Computed values

DFT-PBE gives L12 FeNi3 a net magnetic moment μ of 1.18 μ_B/atom. In the lab, it shows a saturation moment per atom of 1.2 μB (Cu3Au type, 0 K, ordered state).
DFT-PBEsol predicts that GdGaGe in No. 187 has a net magnetic moment μ of 2.36 μ_B/atom.